First-principles data

rhombohedral Sb2FeGaO6 (#146), -3% equibiaxial strain in (0001) by DFT (PBEsol) (remark: doubtful: the k-points may have missed a band edge, or a crossing of bands) -> directionally averaged hole effective mass (harmonic mean) 2.226 m_e
Sn (Imma) by r2SCAN+D3(BJ) -> density of states within about 0.4 eV of the Fermi energy 0.435 states/eV per atom
MgCd2 (Fd-3m), on the lattice of MgZn2 by DFT (PBE) -> Voigt-Reuss-Hill Poisson ratio ν_VRH 0.328, polycrystalline P-wave velocity 6.000 km/s, transverse elastic wave velocity in the polycrystal 3.038 km/s, θ_D from the mean sound velocity 396.5 K
Sb2SeTe2, ultrathin sheet, biaxial in-plane strain ε = +0.75% by r2SCAN meta-GGA -> directionally averaged hole effective mass (harmonic mean) 0.312 m_e
trigonal intermetallic AuNiPdSn (#156), -2.4% equibiaxial strain in (11-20) by PET-MAD-S 1.6 (machine-learned potential) -> energy difference ΔE with respect to the unstrained lattice 8.853 meV atom⁻¹, mean biaxial stress (tension positive) -3.481 GPa
IrPt3Ni4Si8 (Pm) by SevenNet-0 (machine-learned potential) -> ΔE_f -0.60 eV per atom
La3FeAl2O9 (P4/mmm) by DFT (PBEsol) -> V/N 10.8 Å³ per atom
monoclinic ZrSi2O6 (#5) by rev-vdW-DF2 (remark: doubtful: it includes the strain energy of another functional's geometry) -> ΔE_f -3.06 eV per atom
orthorhombic hafnium zirconium titanium selenide (HfZrTi2Se8) (#21) by r2SCAN meta-GGA -> computed electronic band gap 0.00 eV
trigonal Ag3Bi2AsSe6 (#164) by PET-MAD-S 1.6 (machine-learned potential) -> min. optical phonon freq. at Γ (imag. as negative) -103.6 cm⁻¹
zinc-blende ZnS (F-43m) by PW91 (remark: doubtful: it includes the strain energy of another functional's geometry) -> energy relative to the P3m1 phase -1.01 meV atom⁻¹
tetragonal Zn4ZrSb2As2 (#123), -3% equibiaxial strain in (001) by DFT (PBE) -> V/N 22.0 Å³ per atom
NaCl-type BaSe by HSE06@PBE -> computed minimum vertical band gap 3.067 eV [measured: smallest direct gap 3.66 eV (NaCl structure, 2 K, at X)]
KLiNb2O6 (C2), +1.6% biaxial strain in the (001) plane by rSCAN (remark: doubtful) -> effective mass of electrons 3.74 m_e
LiGaGe (P63mc), -1% biaxial strain in the (0001) plane by PBE+D3(BJ) (remark: doubtful) -> density of states within about 0.2 eV of the Fermi energy 0.067 states/eV per atom
orthorhombic niobium aluminum boride (NbAlB4) (#47), +2.4% equibiaxial strain in (100) by DFT-LDA -> computed electronic band gap 0.00 eV